According to r2SCAN+SOC, the Ag_{Si}^0 defect (site 2 of 2) in AgLa2Si3 (space group Fmmm) (24-atom cell) has an electronic density of states near the Fermi level (within about 0.4 eV) of 0.458 states/eV per atom.
According to PBEsol, Mo substituting for Fe (site 1 of 4) in Fe4Co4PtNi (space group P4mm) (1 in 16) has an electronic density of states near the Fermi level (within about 0.4 eV) of 0.930 states/eV per atom, a spin polarization around the Fermi energy of -46.21 % and a highest spin magnetic moment among all atomic sites of 2.828 Bohr magnetons.
According to r2SCAN, the Cu_{Ru} defect in Ga4Ir2RuSr (space group R-3m) (1 in 4) has an electronic density of states near the Fermi level (within about 0.4 eV) of 0.357 states/eV per atom.
According to PBEsol, Ge substituting for Al (next to 6 Al, 2 Pt and 6 Ru) in Ru3PtAl4 (space group Pmmm) (1 in 16) has an electronic density of states near the Fermi level (within about 0.4 eV) of 0.479 states/eV per atom.